Calculated properties

monoclinic Mo3W2S6Se4 [Cm, monoclinic] / GLLB-SC / hole mass (harmonic mean over directions): 0.839 m_e